Calculations on SrCd2Sn2 (P21/m) with DFT-r2SCAN yield a density of electronic states g(E) within roughly 0.2 eV on either side of the Fermi level of 0.185 states/eV per atom.